With B2GP-PLYP-D3(BJ)//ωB97X-D3(BJ), we obtain for the gas-phase dissociative electron attachment e⁻ + RuCp(SiH3)(CO) → Ru(SiH3)(CO) + Cp⁻ (remark: not checked against measurements) a 0 K thermochemical limit for the reaction of 2.84 eV. Calculations on the gas-phase dissociative ionization e⁻ + Ge(allyl)Cl3 → GeCl3 + allyl⁺ + 2 e⁻ with r2SCAN-D4//ωB97X-D3(BJ) (remark: not checked against measurements) yield a 0 K thermochemical limit for the reaction of 10.63 eV. With PBE0-D3(BJ)//ωB97X-D3(BJ), we obtain for the gas-phase dissociative ionization e⁻ + CH2Ph → Ph⁺ + CH2 + 2 e⁻ (parent molecule: benzyl radical) (remark: not checked against measurements) a 0 K thermochemical limit for the reaction of 13.51 eV. Calculations on the gas-phase dissociative ionization e⁻ + n-C5H12 → nPr⁺ (rearranged) + C2H5 + 2 e⁻ (parent molecule: pentane) with PBE0-D3(BJ)//ωB97X-D3(BJ) yield a 0 K thermochemical limit for the reaction of 10.77 eV.